{"formula": "wurtzite AlN", "sg": "P63mc", "case": "Si on Al's site, charge 0, spin 1/2, about Cs symmetry, nucleus: Al with 4 N at 1.88 to 1.91 Å, 5.22 Å from the atom with the most spin, mean of 2 alike", "xc": "PBEsol on HSE06 geometries", "remark": "this charge is never the stable one", "quadrupole coupling constant CQ(²⁷Al) [MHz]": 2.11, "Voronoi spin population of the atom [electrons]": 0.010}